β-gallium oxide (space group C2/m, monoclinic), Cl–Li complex (ClO–LiGa); DFT-HSE06 (remark: the host may rearrange around Cl_O–Li_Ga(+2)); transition level ε(2+/+) measured from the VBM: 0.65 eV; transition level ε(2+/+) measured down from the CBM: 3.54 eV
Mg₂GaSbN₄ (space group Pmn2₁, orthorhombic), Sb on the Ga site (SbGa), chemical potentials set by the host's decomposition products; r²SCAN with HSE06 band edges; defect formation energy with E_F halfway between the VBM and CBM: 0.57 eV